Calculated properties

r2SCAN run on Ga₂Ir₂Co₂FeTi (P-4m2, no. 115) finished: real relative permittivity (n² − k²) at 633 nm = 21, imaginary part of the relative permittivity at 633 nm = 25
r2SCAN run on YNi5 (P6/mmm) finished: local magnetic moment on Y = -0.07 μ_B
HSE06 run on OsLiNa₄O₆ (C2/m, no. 12) finished: calculated E_g^dir = 1.63 eV
r2SCAN run on Sc8Ru2In (Imm2) finished: ε_2 at 0.5 eV excluding the intraband (Drude) term = 45, ε_2 at 0.75 eV excluding the intraband (Drude) term = 34, ε_2 at 1 eV excluding the intraband (Drude) term = 26, ε_2 at 1.25 eV excluding the intraband (Drude) term = 23, ε_2 at 1.5 eV excluding the intraband (Drude) term = 23, ε_2 at 2 eV excluding the intraband (Drude) term = 22
r2SCAN run on CoNb₂Zr (P2₁/m, no. 11) finished: energy width ΔE of the hyperbolic window = 0.00 eV, avg. Im ε_inter for λ from 800 to 2500 nm = 55
r2SCAN run on Zn₆HfSc₂ (P6/mmm, no. 191) finished: real relative permittivity (n² − k²) at 633 nm = -5.3, imaginary part of the relative permittivity at 633 nm = 13
r2SCAN + spin-orbit coupling run on ThCr2Si2-type Zn₂BaP₂ finished: energy separation of the spin-split valence bands = 0.00 meV, spin-splitting parameter α of the valence band = 0.00 eV Å, CB spin splitting = 0.00 meV, conduction-band spin-splitting coefficient α = 0.00 eV Å
r2SCAN run on BiYbRa₂O₆ (Fm-3m, no. 225) finished: formation energy per atom = -2.51 eV atom⁻¹
r2SCAN+rVV10 run on C10H17AuCuN6O (P-1) finished: mean net atomic charge of Cu from Bader analysis = 1.13 e, mean net atomic charge of Au from Bader analysis = 0.83 e, mean net atomic charge of C from Bader analysis = 0.53 e, mean net atomic charge of O from Bader analysis = -1.17 e, mean net atomic charge of N from Bader analysis = -1.24 e, mean net atomic charge of H from Bader analysis = 0.08 e
r2SCAN run on AuPtZrMg (F-43m, no. 216) finished: minimum Mg–Au interatomic distance = 2.86 angstrom, minimum Mg–Pt interatomic distance = 2.86 angstrom, minimum Zr–Pt interatomic distance = 2.86 angstrom
r2SCAN+U run on Ti₄LaCa₃O₁₂ (Pm, no. 6) (remark: metallic, and in good metals electrons carry most of the heat) finished: Pugh's ratio B/G = 1.93, speed of longitudinal sound waves = 8.27 km s⁻¹, sound velocity v_T (shear mode) = 4.58 km s⁻¹, Debye sound velocity v_D = 5.10 km s⁻¹, Debye temperature θ_D = 672 K, minimal lattice thermal conductivity (k_min) = 1.9 W m⁻¹ K⁻¹
r2SCAN run on AgYO₂ (R-3m, no. 166) finished: shear modulus = 30.9 GPa, tensile modulus = 85.2 GPa, Poisson's ratio = 0.38, ρ_calc = 5.76 g/cc, bulk modulus under hydrostatic loading = 113 GPa, Ranganathan–Ostoja-Starzewski anisotropy index = 6.0
r2SCAN run on Zr₂YP₃ (Immm, no. 71) finished: partial DOS of Y 4d states at E_F per eV and Y atom = 0.28, partial DOS of Zr 4d states at E_F per eV and Zr atom = 0.66, partial DOS of P 3p states at E_F per eV and P atom = 0.11
r2SCAN run on Ag₂SrSiS₄ (I222, no. 23) finished: mean Ag Bader volume = 20.7 Å3, mean Sr Bader volume = 19.6 Å3, mean Si Bader volume = 5.6 Å3, mean S Bader volume = 27.4 Å3
r2SCAN run on Na₂H₂Se (C2/c, no. 15) finished: electron band mass = 0.41 m_0
r2SCAN run on W₂TiSi₆ (C222, no. 21) finished: mean Ti Bader volume = 9.2 Å3, mean W Bader volume = 15.4 Å3, mean Si Bader volume = 13.6 Å3